formula & system & theory & remark & ruthenium–hydrogen bond length [Å] & smallest bonded Ru–Ru distance [Å] & maximum bond distance r_max(Ru–Ru) [Å] \\
\hline
(0001) face of ruthenium with 25% of its hcp hollows filled by oxygen in a 2×2 superstructure & surface Ru atom (bonded to H and 9 Ru; 1.2 Å below the adsorbate-free surface's top heavy atom) beside the adsorbed product of the step N2H4 → NHNH2* + H* (N2H4 dissociates at a bond to H), coverage 0.99 per nm² & r2SCAN+rVV10 & the product may have lower forms & 1.85 & 2.57 & 2.74 \\